DFT results

Task: estimate the TM result for Fe1 Ir2 Rh1 (100) (I4/mmm) (7.6 Å film).
Answer: work function 5.08 eV

Q: What does LDA+U give for Co incorporated on the Ti sublattice in tetragonal strontium titanium trioxide (1 in 8) (remark: doubtful: the moment doesn't fit the electron count, so bands are partly filled on this k-mesh)?
A: The net spin moment of the cell is 4.892 μB and the largest spin moment on one atom is 3.117 μB.

Q: What does HISS give for Ni3 Ta1 (R3̄m)?
A: The density of states within about 0.4 eV of the Fermi level is 0.243 states/eV per atom.

Task: estimate the r2SCAN+SOC result for a neutral Zr-on-Hf antisite in HfZr2TaN4 (P-6m2) (32-atom cell).
Answer: density of states within about 0.4 eV of the Fermi level 0.316 states/eV per atom

Task: estimate the SOGGA result for Co1 Sc5 Zn4 (P4/mmm).
Answer: density of states within about 0.4 eV of the Fermi level 0.782 states/eV per atom, spin polarisation near the Fermi level 0.76 % and largest spin moment on one atom 0.761 μB

Q: What does HSE give for Fe4 Rh5 Zn1 (110) (P4/mmm) (8.4 Å film)?
A: The density of states within about 0.2 eV of the Fermi level is 0.266 states/eV per atom, the spin polarisation near the Fermi level is -38.14 % and the largest spin moment on one atom is 3.692 μB.

Q: What does HSE give for SrRuFeGe2 (I-4m2)?
A: The density of states within about 0.2 eV of the Fermi level is 0.293 states/eV per atom, the spin polarisation near the Fermi level is 18.88 % and the largest spin moment on one atom is 3.021 μB.

Q: What does HSE give for Hf3 Lu4 O12 (100) (P1̄) (12.0 Å film)?
A: The surface energy is 1.43 J/m2.

Q: What does r²SCAN give for Lu1 Mo1 O6 Ra2 (110) (Fm3̄m) (8.9 Å film)?
A: The work function is 2.76 eV.

Q: What does GGA-PBEsol give for Ge incorporated on the Si sublattice (6-fold site) in Ni3 Si4 (R3̄m) (1 in 16)?
A: The density of states within about 0.4 eV of the Fermi level is 0.316 states/eV per atom.

Q: What does r²SCAN give for Pd incorporated on the Cu sublattice in Ag1 Cu1 In4 (Cccm) (1 in 6) (remark: doubtful)?
A: The substitution energy is -1.34 eV.

Q: What does GGA-PBEsol give for Hf incorporated on the La sublattice in Ag1 Ga1 La4 (P4/mcc) (1 in 16)?
A: The substitution energy is 0.84 eV.